DFT results

Within TASK, an Se-substituted N dangling bond with two Si back-bonds near the Si₃N₄/polar GaN interfaces (5.4 Å into the amorphous Si3N4 from interface 1, the Ga face, (0001), of GaN against Si3N4) (remark: one site in one model; shallow levels aren't counted; the defect moves or rebonds away from this site) is found to have a stable charge with the Fermi level at the VBM of GaN of 2 e and a stable charge with the Fermi level at the CBM of GaN of 0.00 e.